Simulation summary

formula	system	functional	remark	result
indium zinc oxide (amorphous, 1 In per 3 Zn)	O atom (bonded to 3 In and 1 Zn; 3.12 Å from the defect) at an O vacancy (charge +2; the missing O was bonded to 2 In and 2 Zn; nearest metals In at 2.4 Å, In at 2.5 Å, Zn at 2.5 Å, Zn at 2.9 Å and Zn at 2.9 Å)	r2SCAN meta-GGA	such values missed their lab check; a learned potential made the glass	quadrupole coupling C_Q of ¹⁷O -4.75 MHz; field-gradient asymmetry η 0.88
indium zinc oxide (amorphous, 1 In per 5 Zn)	O atom (bonded to 1 In and 3 Zn; 3.47 Å from the defect) at interstitial H (charge +1; as a hydroxyl; nearest metals Zn at 2.4 Å, Zn at 2.4 Å, Zn at 2.5 Å, Zn at 2.6 Å and Zn at 2.7 Å)	LAK on r2SCAN geometries	such values missed their lab check; a learned potential made the glass; includes a lasting rearrangement of the glass	quadrupole coupling C_Q of ¹⁷O -2.92 MHz
gallium zinc oxide (amorphous, 1 Ga per 2 Zn)	O atom (bonded to 4 Zn; 3.34 Å from the defect) at interstitial H (charge +1; as a hydroxyl; nearest metals Zn at 2.3 Å, Zn at 2.4 Å, Ga at 2.6 Å, Zn at 2.7 Å and Zn at 3.1 Å)	r2SCAN meta-GGA	such values missed their lab check; a learned potential made the glass; includes a lasting rearrangement of the glass; the sign means little, as η is near 1	quadrupole coupling C_Q of ¹⁷O -1.68 MHz; field-gradient asymmetry η 0.93
amorphous In-Ga-Zn oxide (In:Ga:Zn = 1:1:4)	O atom (bonded to 1 In, 1 Ga and 2 Zn; 3.67 Å from the defect) at an O vacancy holding one H (charge +1; as H on metal; the missing O was bonded to 1 Ga and 2 Zn; nearest metals Ga at 1.8 Å, Zn at 2.1 Å, Zn at 2.8 Å, Zn at 3.2 Å and Zn at 3.3 Å)	r2SCAN meta-GGA	such values missed their lab check; a learned potential made the glass	quadrupole coupling C_Q of ¹⁷O 2.90 MHz; field-gradient asymmetry η 0.34
In-Ga-Zn oxide (amorphous, 1:4:1 metal atomic ratio)	O atom (bonded to 3 Ga at 1.86 to 1.88 Å) (the higher in coupling of 2 such), defect-free, quenched sample 4	HSE06 on r2SCAN geometries	such values missed their lab check; a learned potential made the glass	quadrupole coupling C_Q of ¹⁷O 6.63 MHz
gallium zinc oxide (amorphous, 5 Ga per 1 Zn)	O atom (bonded to 2 Ga and 1 Zn at 1.81 to 2.07 Å), defect-free, quenched sample 7	r2SCAN meta-GGA	such values missed their lab check; a learned potential made the glass; the sign means little, as η is near 1	quadrupole coupling C_Q of ¹⁷O -5.28 MHz; field-gradient asymmetry η 0.98
amorphous InGaZnO4 of low density (4.75 g/cm³)	O atom (bonded to 1 In, 1 Ga and 1 Zn; 2.98 Å from the defect) at an O vacancy holding two H (charge 0; as two H on metals; the missing O was bonded to 1 In and 3 Zn; nearest metals Zn at 1.8 Å, In at 1.9 Å, Zn at 2.0 Å, Zn at 3.2 Å and Zn at 3.2 Å)	HSE06 on r2SCAN geometries	such values missed their lab check; a learned potential made the glass; includes a lasting rearrangement of the glass	quadrupole coupling C_Q of ¹⁷O 4.41 MHz
gallium zinc oxide (amorphous, 2 Ga per 1 Zn)	O atom (bonded to 3 Ga; 2.88 Å from the defect) at an O vacancy holding one H (charge -1; as H on metal; the missing O was bonded to 3 Ga; nearest metals Ga at 1.6 Å, Ga at 1.7 Å, Ga at 2.2 Å, Zn at 3.3 Å and Ga at 3.5 Å)	LAK on r2SCAN geometries	such values missed their lab check; a learned potential made the glass; metals trap two of the electrons	quadrupole coupling C_Q of ¹⁷O 4.98 MHz
In2O3 in the amorphous phase	O atom (bonded to 4 In at 2.12 to 2.38 Å), defect-free, quenched sample 5	HSE06 on r2SCAN geometries	such values missed their lab check; a learned potential made the glass	quadrupole coupling C_Q of ¹⁷O -2.06 MHz
indium zinc oxide (amorphous, 1 In per 1 Zn)	O atom (bonded to 1 In and 3 Zn; 2.98 Å from the defect) at an O vacancy (charge +2; the missing O was bonded to 3 In and 1 Zn; nearest metals Zn at 1.8 Å, In at 2.5 Å, In at 2.7 Å, In at 2.7 Å and Zn at 3.0 Å)	r2SCAN meta-GGA	such values missed their lab check; a learned potential made the glass; includes a lasting rearrangement of the glass	quadrupole coupling C_Q of ¹⁷O -2.81 MHz; field-gradient asymmetry η 0.35
indium zinc oxide (amorphous, 2 In per 1 Zn)	O atom (bonded to 1 In and 2 Zn at 1.87 to 2.05 Å), defect-free, quenched sample 6	r2SCAN meta-GGA	such values missed their lab check; a learned potential made the glass	quadrupole coupling C_Q of ¹⁷O -4.58 MHz; field-gradient asymmetry η 0.68
indium gallium oxide (amorphous, 1 In per 5 Ga)	O atom (bonded to 3 Ga; 3.80 Å from the defect) at an O vacancy with two H 3.9 and 4.1 Å away (charge 0; as two H on metals; the missing O was bonded to 3 Ga; the metals nearest to the vacant site are Ga at 2.1 Å, Ga at 2.1 Å, Ga at 2.8 Å, Ga at 2.9 Å and Ga at 2.9 Å)	r2SCAN meta-GGA	such values missed their lab check; a learned potential made the glass; includes a lasting rearrangement of the glass	quadrupole coupling C_Q of ¹⁷O 5.97 MHz; field-gradient asymmetry η 0.55